DFT results

r²SCAN+rVV10 run on rhombohedral TiRuSi2Se6 in No. 146 finished: theoretical bandgap = 0.67 eV
r2SCAN run on orthorhombic BeSiP2 in No. 21 finished: theoretical bandgap = 1.38 eV
r²SCAN+rVV10 run on tetragonal KNaCuAsS4 in No. 82 finished: theoretical bandgap = 1.60 eV
HSE06 run on trigonal TlBaPbBiAsF5 in No. 156 finished: theoretical bandgap = 1.03 eV